Computed values

## a free-standing (-111) film of 6 cation layers cut from monoclinic (P21/c) HfO2, bare, doped with 2 Dy for Hf and 1 O vacancy per 44 Å² cell, dopants in the outermost cation layer
one-shot HSE06 on r2SCAN+rVV10 orbitals and geometries results
remark: not checked against measurements; the k-mesh can miss a band edge; 4f levels left out
ionization potential (IP) at the face nearest the dopants: 6.51 eV
far-side ionization potential (IP): 7.60 eV
electron affinity (EA) at the face closest to the dopants: 1.47 eV
electron affinity of the far surface: 2.56 eV
computed electronic band gap (counting any surface states): 5.04 eV

## fourth transition state in the aqueous cleavage of the Si-N bond of Si(NH2)3-NH2 (a cluster model of silicon nitride) by water (helped by H3PO4), 3 further explicit waters, etchant at 1 mol/L, associative path; at this point: Si-N breaks
B3LYP-D4/C-PCM results
Si(central)–N(leaving) bond length: 3.165 Å
modulus of the imaginary frequency ωi: 83 cm-1